hydroxylated (0001) surface of α-Al2O3 with a bridging OH density of 15.3 nm⁻², O atom (in a molecule with no bond to the surface; bonded to C; one of 3 alike) of intact adsorbed tricarbonyl(1,3-cyclohexadiene)ruthenium, areal coverage of 0.73 per square nanometer
functional: r2SCAN ΔSCF on r2SCAN+rVV10 geometries
remark: not checked against measurements
core-level O 1s binding-energy shift (relative to O bonded to C in gaseous Ru(chd)(CO)3): -0.89 eV
initial-state part of the O 1s shift (relative to O bonded to C in gaseous Ru(chd)(CO)3): -0.13 eV
final-state (screening) part of the O 1s shift (relative to O bonded to C in gaseous Ru(chd)(CO)3): -0.76 eV

Ga-Zn-O in the amorphous phase (Ga:Zn at. ratio 1:2), O atom (neighbours Zn at 1.94 Å (which has 4 O), Ga at 1.95 Å (5 O), Zn at 2.00 Å (5 O), Zn at 2.06 Å (5 O)), non-defective cell, melt-quench realization 3
functional: LAK ΔSCF on r2SCAN geometries
remark: not checked against measurements; a learned potential made the glass
O 1s chemical shift in binding energy, referenced to the average of all O sites in the defect-free film: -0.57 eV

amorphous Al2O3 on bixbyite In2O3(001), O atom (bonded to 1 H at 0.97 Å and 2 Al at 1.83 to 1.90 Å; bonded to the added H; 1.7 Å into the amorphous Al2O3 from the interface) at W on In's site with added H (charge +4; at the interface) in a stack
functional: r2SCAN ΔSCF on HSE06 geometries
remark: atoms' shifts narrowly missed their lab check; one small model of the interface; includes a wider rearrangement of the stack; includes this model's interface dipole
core-level O 1s binding-energy shift (relative to the mean line inside the bixbyite In2O3 without the defect): 3.91 eV

hydroxyl-covered β-Ga2O3(010) slab with 5.8 terminal and 5.8 bridging OH per nm² of surface, O atom (in C4H10GaO3; bonded to H and O; donating an H bond to O) of the adsorbed product of the step O-GaEt2* + O3 → O-GaEt(CH2CH2-OOOH)* (earlier: GaEt3 binds at O-H and loses Et as C2H6), areal coverage of 0.73 per square nanometer
functional: PBEsol ΔSCF on r2SCAN+rVV10 geometries
remark: not checked against measurements; the product may have lower forms; less sure, as electrons probably drifted into a level that the hole pulls down
BE(O 1s) − BE(O 1s, O bonded to O in O3 gas): -3.47 eV